| formula | system | theory | remark | result |
|---|---|---|---|---|
| clean NiSi(010) (Pnma setting, b the shortest axis) | surface Ni atom (bonded to 4 Si, and to 2 C of the adsorbate; 0.2 Å above the adsorbate-free surface's top heavy atom) beside intact adsorbed aniline, adsorbate coverage of 0.89 per nm² | r2SCAN on r2SCAN+rVV10 geometries | the thin slab distorts; the surface is metastable, as it has a lower form | ground-state Bader charge of Ni -0.33 e; final-state partial charge on Ni from Bader analysis, including the charge of the core hole 0.01 e |
| one Ni atom on free-standing monolayer 1H-MoS2 with two S vacancies, one in each face and as close as they can be, at 2% biaxial tension | where it lands | r2SCAN+rVV10 | - | Bader effective charge of Ni, positive for electron loss -0.01 e; Hirshfeld spin population of Ni, N↑ − N↓ 0.00 Bohr magnetons; net spin moment 0 Bohr magnetons; shortest Ni-Mo distance 2.47 Å |
| bare NiAl(110) | surface Ni atom (bonded to 6 Al and 4 Ni, and to 2 Si of the adsorbate; 0.1 Å above the adsorbate-free surface's top heavy atom) beside intact adsorbed Si2H6, coverage 1.08 per nm² | r2SCAN on r2SCAN+rVV10 geometries | partly dissociated, with a bond stretched by over 18% | ground-state Bader charge of Ni -1.56 e; final-state partial charge on Ni from Bader analysis, including the charge of the core hole -0.74 e |
| one Ni atom on free-standing monolayer 1H-MoSe2 with O in place of one Se of the upper face | where it lands from below | r2SCAN+rVV10 | - | Bader effective charge of Ni, positive for electron loss 0.25 e; Hirshfeld spin population of Ni, N↑ − N↓ 0.00 Bohr magnetons; net spin moment 0 Bohr magnetons; shortest Ni-Se distance 2.21 Å; shortest Ni-Mo distance 2.58 Å |